First-principles data

r²SCAN predicts that CaGeN2 (P2_12_12_1, no. 19) has a density ρ of 4.46 g/cm³ and a cohesive energy of the solid of 4.67 eV/atom. r²SCAN predicts that TaON (C2/m, no. 12) has a density ρ of 8.68 g/cm³, a decomposition energy ΔEd (compound minus competing phases) of 44 meV/atom and a cohesive energy of the solid of 7.30 eV/atom. HSE gives MgIn2P12N22 (Pm, no. 6) a density ρ of 3.20 g/cm³ and a decomposition energy ΔEd (compound minus competing phases) of 34 meV/atom. r²SCAN+rVV10 gives TlSn2Br5 (Pna2_1, no. 33) a density ρ of 5.48 g/cm³, a decomposition energy ΔEd (compound minus competing phases) of 17 meV/atom and a cohesive energy of the solid of 2.95 eV/atom. GGA-PBEsol predicts that Si3BC3N (R3m) has a density ρ of 3.17 g/cm³ and a decomposition energy ΔEd (compound minus competing phases) of 171 meV/atom. r²SCAN gives Na5CuSb2 (R-3m, no. 166) a density ρ of 3.31 g/cm³, a decomposition energy ΔEd (compound minus competing phases) of 38 meV/atom and a cohesive energy of the solid of 2.25 eV/atom. r²SCAN predicts that NaMg6InS8 (Fm-3m) has a density ρ of 3.07 g/cm³, a decomposition energy ΔEd (compound minus competing phases) of 25 meV/atom and a cohesive energy of the solid of 3.84 eV/atom. r²SCAN predicts that MgBeSiO4 (P2_1/c, no. 14) (NM calculation) has a density ρ of 3.05 g/cm³ and a cohesive energy of the solid of 5.91 eV/atom. r²SCAN+U gives TlCoAsO4 (P2_1, no. 4) a density ρ of 5.89 g/cm³ and a decomposition energy ΔEd (compound minus competing phases) of -9 meV/atom. r²SCAN gives NaPtRhO4 (Imma, no. 74) a density ρ of 7.40 g/cm³, a decomposition energy ΔEd (compound minus competing phases) of 2 meV/atom and a cohesive energy of the solid of 4.44 eV/atom. r²SCAN predicts that Zn2HfZrN4 (Pmc2_1, no. 26) has a density ρ of 7.05 g/cm³ and a cohesive energy of the solid of 5.37 eV/atom. r²SCAN+rVV10 predicts that Ba4Pt3Ge12Si4P4 (P-43n, no. 218) has a density ρ of 6.32 g/cm³, a decomposition energy ΔEd (compound minus competing phases) of 130 meV/atom and a cohesive energy of the solid of 4.50 eV/atom.